Calculated properties

Task: estimate the HSE06 ΔSCF on r2SCAN+rVV10 geometries result for a surface In atom (bonded to 4 O, and to F of the adsorbate; 1.2 Å below the adsorbate-free surface's top heavy atom) beside reacted ClF3 (split into ClF2 (on In and O) and F (on Zn)) on clean amorphous InGaZnO₄ surface (0.86 nm⁻² coverage) (remark: its lab check passed, but had no case like this; one small patch, and a learned potential made the glass; other products may be lower).
Answer: core-level In 3d5/2 binding-energy shift (relative to the substrate's own line) 0.78 eV

Q: What does r2SCAN ΔSCF on r2SCAN+rVV10 geometries give for an In atom (in C2H6InO3; bonded to 2 O and C, and to 2 O of the surface) of the adsorbed product of the step O-InMe2* + O3 → O-InMe(OOOMe)* (earlier: InMe3 binds at O-H and loses Me as CH4) on α-cristobalite SiO₂(101) with 4.9 Q³ silanols/nm² (0.61 nm⁻² coverage) (remark: not checked against measurements; the product may have lower forms)?
A: The core-level In 3d5/2 binding-energy shift (relative to In bonded to 3 C in gaseous InMe3) is 0.50 eV, the initial-state part of the In 3d5/2 shift (relative to In bonded to 3 C in gaseous InMe3) is 1.03 eV and the final-state (screening) part of the In 3d5/2 shift (relative to In bonded to 3 C in gaseous InMe3) is -0.53 eV.

Task: estimate the PBEsol ΔSCF on r2SCAN+rVV10 geometries result for a surface In atom (bonded to 3 P, and to C of the adsorbate; 0.1 Å below the adsorbate-free surface's top heavy atom) beside reacted GaMe3 (split into C2H6Ga (on P) and CH3 (on In)) on clean InP(110) surface (0.68 nm⁻² coverage) (remark: its lab check passed, but had no case like this; other products may be lower).
Answer: core-level In 3d5/2 binding-energy shift (relative to the substrate's own line) -0.34 eV

Task: estimate the PBEsol ΔSCF on r2SCAN+rVV10 geometries result for an In atom (in C2H6In; bonded to 2 C, and to 2 F of the surface) of reacted InMe3 (split into C2H6In (on F) and CH3 (on Al)) on amorphous Al₂O₃ with 7.2 F atoms/nm² (0.90 nm⁻² coverage) (remark: not checked against measurements; one small patch, and a learned potential made the glass; the surface is metastable, as it has a lower form; other products may be lower).
Answer: core-level In 3d5/2 binding-energy shift (relative to In bonded to 3 C in gaseous InMe3) 1.78 eV

Q: What does PBEsol ΔSCF on r2SCAN+rVV10 geometries give for a surface In atom (bonded to 5 O, and to S of the adsorbate; 1.4 Å below the adsorbate-free surface's top heavy atom; one of 2 alike) beside the adsorbed product of the step OH* + EtSH → SEt* + H2O on hydroxylated (111) surface of bixbyite-type In₂O₃ with a bridging OH coverage of 3.4 nm⁻² (0.56 nm⁻² coverage) (remark: its lab check passed, but had no case like this; the product may have lower forms)?
A: The core-level In 3d5/2 binding-energy shift (relative to the substrate's own line) is 0.13 eV.

Task: estimate the PBEsol ΔSCF on r2SCAN+rVV10 geometries result for an In atom (bonded to 3 Cl, and to Co and Si of the surface) of intact adsorbed InCl3 on clean CoSi₂(111) with the surface stacking sequence Si/Co/Si (0.91 nm⁻² coverage) (remark: not checked against measurements; at best metastable, as a reacted form is lower).
Answer: core-level In 3d5/2 binding-energy shift (relative to In bonded to 3 Cl in gaseous InCl3, after adding the adsorbate-free surface's work function) -3.35 eV

Task: estimate the r2SCAN ΔSCF on r2SCAN+rVV10 geometries result for an In atom (in C2H6In; bonded to 2 C, and to Cl of the surface) of reacted InMe3 (split into C2H6ClIn (with Cl from the slab, with no bond to the surface) and CH3 (on Si)) on Cl-terminated Si(111) (one Cl per top-layer Si atom) (0.87 nm⁻² coverage) (remark: not checked against measurements; other products may be lower).
Answer: core-level In 3d5/2 binding-energy shift (relative to In bonded to 3 C in gaseous InMe3) -0.29 eV, initial-state part of the In 3d5/2 shift (relative to In bonded to 3 C in gaseous InMe3) 0.89 eV and final-state (screening) part of the In 3d5/2 shift (relative to In bonded to 3 C in gaseous InMe3) -1.18 eV

Task: estimate the PBEsol ΔSCF on r2SCAN+rVV10 geometries result for an In atom (in C2H6In; bonded to 2 C, and to 2 N of the surface) of reacted InMe3 (split into C2H6In (on N) and CH3 (on Si)) on amorphous Si₃N₄ with areal densities of 4.3 × 10¹⁴ NH₂/cm² and 4.3 × 10¹⁴ NH/cm² (0.86 nm⁻² coverage) (remark: not checked against measurements; one small patch, and a learned potential made the glass; the surface is metastable, as it has a lower form; other products may be lower).
Answer: core-level In 3d5/2 binding-energy shift (relative to In bonded to 3 C in gaseous InMe3) -1.54 eV

Task: estimate the r2SCAN ΔSCF on r2SCAN+rVV10 geometries result for an In atom (in ClIn; bonded to Cl, and to 3 Ru of the surface) of reacted InCl3 (split into ClIn (on Ru) and 2 × Cl (on Ru)) on bare Ru(0001) (coverage 0.99 per nm²) (remark: not checked against measurements; other products may be lower).
Answer: core-level In 3d5/2 binding-energy shift (relative to In bonded to 3 Cl in gaseous InCl3, after adding the adsorbate-free surface's work function) -4.33 eV, initial-state part of the In 3d5/2 shift (relative to In bonded to 3 Cl in gaseous InCl3, after adding the adsorbate-free surface's work function) -1.08 eV and final-state (screening) part of the In 3d5/2 shift (relative to In bonded to 3 Cl in gaseous InCl3, after adding the adsorbate-free surface's work function) -3.25 eV

Task: estimate the r2SCAN ΔSCF on r2SCAN+rVV10 geometries result for an In atom (bonded to 3 Cl, and to Ni of the surface) of intact adsorbed InCl3 on clean NiAl(110) surface (1.08 nm⁻² coverage) (remark: not checked against measurements).
Answer: core-level In 3d5/2 binding-energy shift (relative to In bonded to 3 Cl in gaseous InCl3, after adding the adsorbate-free surface's work function) -4.00 eV, initial-state part of the In 3d5/2 shift (relative to In bonded to 3 Cl in gaseous InCl3, after adding the adsorbate-free surface's work function) -1.16 eV and final-state (screening) part of the In 3d5/2 shift (relative to In bonded to 3 Cl in gaseous InCl3, after adding the adsorbate-free surface's work function) -2.84 eV